Simulation summary

| Compound | Space group | Functional | Magnetic moment per atom [Bohr magnetons per atom] |
|---|---|---|---|
| discandium carbide | P-3m1 | DFT (r2SCAN) | 0.00 |